O/Si0.5Ge0.5(100)-p(2×2) (buckled dimers) at 1.6 O nm⁻², from the clean surface, cell area 1.23 nm²
functional: r2SCAN+rVV10
remark: a rebuilt layer, which a real surface needn't reach; one random arrangement of the alloy
avg. Bader charge of added O (bonded to 3 Si, ≥1 of them > 0.6 Å above it): -1.75 e
mean length of the bonds from added O to its Si neighbours (3 bonded, one or more over 0.6 Å higher than the O): 1.786 Å

initially bare Ag(111), after adsorbing 10.4 O per nm², 0.86 nm² cell
functional: r2SCAN+rVV10
remark: a rebuilt layer, which a real surface needn't reach
avg. Bader charge of added O (bonded to 4 Ag, ≥1 of them > 0.6 Å above it): -0.99 e
mean length of the bonds from added O to its Ag neighbours (4 bonded, one or more over 0.6 Å higher than the O): 2.212 Å

initially bare 4H-SiC(11-20) after adsorption of 11.2 HF per nm², cell area 1.07 nm²
functional: r2SCAN+rVV10
remark: a rebuilt layer, which a real surface needn't reach
⟨q_Bader⟩, added H, CN_C = 1: 0.07 e
average H–C distance for added H with 1 bonded C neighbours: 1.094 Å

F-terminated rutile GeO2(110) (terminal fluorine 5.6 nm⁻², bridging fluorine 5.6 nm⁻²) with HF then adsorbed at a coverage of 0.9 nm⁻², cell area 1.07 nm²
functional: r2SCAN+rVV10
remark: sensitive to the slab's thickness
⟨q_Bader⟩, added H, CN_F = 1: 0.74 e
average H–F distance for added H with 1 bonded F neighbours: 0.930 Å

initially bare Co(0001), after adsorbing 14.3 H per nm², 0.63 nm² cell
functional: r2SCAN+rVV10
mean Bader charge (added H bonded to 3 Co, in an hcp hollow): -0.34 e
mean H-Co bond length (added H bonded to 3 Co, in an hcp hollow): 1.732 Å

a rearranged form of amorphous Si3N4 with F and NH, after adsorbing 1.7 HF per nm², 1.16 nm² cell
functional: r2SCAN+rVV10
remark: a rebuilt layer, which a real surface needn't reach; one patch of a glass that a learned potential made
⟨q_Bader⟩, added H, CN_N = 1: 0.41 e
average H–N distance for added H with 1 bonded N neighbours: 1.010 Å

reconstruction of the F-bearing fluorinated (10-10) face of hexagonal wurtzite ZnO, after HF adsorption (4.5 molecules nm⁻²), cell area 1.34 nm²
functional: r2SCAN+rVV10
remark: a rebuilt layer, which a real surface needn't reach
avg. Bader charge of added F (bonded to 3 Zn, ≥1 of them > 0.6 Å above it): -0.80 e
mean length of the bonds from added F to its Zn neighbours (3 bonded, one or more over 0.6 Å higher than the F): 2.200 Å

tungsten (110) surface, bare before adsorption, with 14.2 × 10¹⁴ S atoms/cm² adsorbed, cell area 0.85 nm²
functional: r2SCAN+rVV10
remark: a rebuilt layer, which a real surface needn't reach
⟨q_Bader⟩, added S, CN_W = 3: -0.72 e
average S–W distance for added S with 3 bonded W neighbours: 2.408 Å